Within HSE06 hybrid DFT, the (100) surface of In2AlAs2Sb [I-4m2] (6.5 Å film) is found to have an electron affinity of 4.50 eV. an Al2Si2O7(010) slab [#12] (d_slab = 8.1 Å) was studied in WC, where its electron affinity equals 2.97 eV. Within GGA-PBEsol, an ordered Mg0.4Cd0.2Zn0.4S(100) slab [#119] (d_slab = 3.9 Å) is found to have an electron affinity of 3.49 eV. A vanadium dopant on a Mo site (next to 4 S and 2 Te) in a sheet of ordered MoS1.5Te0.5 (site fraction 1/12) was studied in r2SCAN meta-GGA (remark: doubtful), where its electron affinity equals 5.91 eV. a BaSrCa2Sb2O(100) slab [#107] (d_slab = 4.8 Å) was studied in r2SCAN+rVV10, where its electron affinity equals 1.57 eV. Within DFT-LDA, a 2D sheet of InGeTe3 [#162] (number of layers: 4) is found to have an electron affinity of 4.94 eV. A Br dopant on an I site (site 2 of 2) in a sheet of Bi2STeI2 (site fraction 1/12) was studied in SCAN (remark: doubtful), where its electron affinity equals 4.83 eV. A 2D sheet of MgV2O2F8 was studied in HSE03, where its electron affinity equals 5.83 eV. The (100) surface of YScIn2N4 [I-4m2] (4.7 Å film) was studied in HSE06 hybrid DFT, where its electron affinity equals 2.49 eV. Within HSE06 hybrid DFT, a 2D sheet of CoI3 [#148] (number of layers: 2) is found to have an electron affinity of 4.26 eV. Within DFT-LDA, the (101) surface of AgAlSe2 [P42/m] (17.2 Å film) is found to have an electron affinity of 3.75 eV. The (100) surface of PuOCl [P4/nmm] (3.9 Å film) was studied in r2SCAN meta-GGA, where its electron affinity equals 3.45 eV. a NaMgCuF6(11-20) slab [#149] (d_slab = 10.3 Å) was studied in mBEEF (remark: doubtful: the run may have ended in a false, metastable or unconverged electronic or spin state), where its electron affinity equals 7.82 eV. a Mg2Pb3S4Se(11-20) slab [#166] (d_slab = 6.0 Å) was studied in optPBE-vdW, where its electron affinity equals 4.48 eV. a Mg2ZnO3(010) slab [#65] (d_slab = 12.7 Å) was studied in HSE06 hybrid DFT, where its electron affinity equals 2.06 eV. Within HSE12+SOC, an ordered ZnSe0.4Te0.6(100) slab [#44] (d_slab = 6.3 Å) is found to have an electron affinity of 3.22 eV.